[PBE+D3(BJ)] In3GaTeSe3 [P3m1], neutral Se vacancy (site 1 of 3), 32-atom cell, from the pure elements: formation enthalpy = 2.35 eV
[PBEsol] Sn₄S₄SeTe₃ [R3m], neutral S-site vacancy (V_S) (site 1 of 2), supercell size: 24 atoms: average displacement of first-nearest-neighbor atoms away from the defect site = 0.310 Å, displacement d_max of the most displaced host atom = 0.328 Å
[LDA] Hf3Zr2N5 [Immm], (010) surface, 9.0 Å film: work function φ = 2.18 eV
[RPBE] A15 Nb3Ge [Pm-3n], Bi substituting for Ge, 25% Bi (remark: doubtful): N(E) within ~0.4 eV of EF = 0.901 states/eV per atom